Simulation summary

| formula | space group | system | theory | density of electronic states g(E) within roughly 0.2 eV on either side of the Fermi level [states/eV per atom] |
|---|---|---|---|---|
| TiAs | P63/mmc | (11-20) surface, 5.5 Å film | GGA-PBE | 0.671 |
| Bi (bismuth) | - | (112̄0)-oriented film, about 14 Å thick | GGA-PBE | 0.286 |